Simulation summary

Task: estimate the SevenNet-0 (machine-learned potential) result for the (100) face of AlSc2Si2 in P4/mbm (13.1 Å film).
Answer: surface energy 1.4 J/m²

Q: What does DFT-r2SCAN give for the (100) face of In2ScYN4 in I-4m2 (7.1 Å film)?
A: The surface energy is 1.0 J/m².

Task: estimate the SevenNet-0 (machine-learned potential) result for the (010) face of CuPdSr3 in P21/m (8.3 Å film).
Answer: surface energy 0.4 J/m²

Q: What does DFT-r2SCAN give for the (101) face of Al5CuIr4 in P4/mmm (8.8 Å film)?
A: The surface energy is 2.9 J/m².

Task: estimate the SOGGA result for the (110) surface of InSnI3 in C2/m (4.3 Å film) (remark: doubtful: it includes the strain energy of another functional's geometry).
Answer: surface energy 0.1 J/m²

Q: What does DFT-r2SCAN give for the (0001) face of Al2ZnNi2 in P-3m1 (14.6 Å film)?
A: The surface energy is 1.8 J/m².

Task: estimate the DFT-r2SCAN result for the (100) surface of HfIrGe in Pnma (9.7 Å film).
Answer: surface energy 2.0 J/m²

Task: estimate the MS1 result for the (010) face of AlGaAsSb in Cm (5.3 Å film) (remark: doubtful: it includes the strain energy of another functional's geometry).
Answer: surface energy 0.2 J/m²

Q: What does PET-MAD-S 1.6 (machine-learned potential) give for the (101) face of AuNb8 in I4/mmm (12.7 Å film)?
A: The surface energy is 2.4 J/m².

Q: What does DFT-r2SCAN give for the (010) surface of Ba2Ir2BGe2 in C2/m (10.7 Å film)?
A: The surface energy is 1.1 J/m².

Q: What does SG4 give for the (110) face of IrTaGe in F-43m (10.5 Å film) (remark: doubtful: it includes the strain energy of another functional's geometry)?
A: The surface energy is 2.7 J/m².

Task: estimate the DFT-PBEsol result for the (11-20) face of CuLuSi in P63/mmc (4.1 Å film).
Answer: surface energy 1.8 J/m²

Q: What does DFT-HSE06 give for the (100) face of NiNb2Ge2 in C2/m (12.8 Å film) (remark: doubtful: it includes the strain energy of another functional's geometry)?
A: The surface energy is 2.0 J/m².

Q: What does DFT-r2SCAN give for the (100) face of beta-molybdenum digermanide (6.6 Å film)?
A: The surface energy is 2.1 J/m².

Task: estimate the DFT-HSE06 result for the (010) surface of YbTaO4 in P2/c (10.7 Å film) (remark: doubtful: it includes the strain energy of another functional's geometry).
Answer: surface energy 0.7 J/m²

Task: estimate the DFT-PBEsol result for the (010) face of Bi4S3Se3 in Pmc21 (11.5 Å film).
Answer: surface energy 0.3 J/m²